Calculated properties

[r2SCAN] Ti2PbSi3 in Pmmn: magnetic moment = 0.0 μB/atom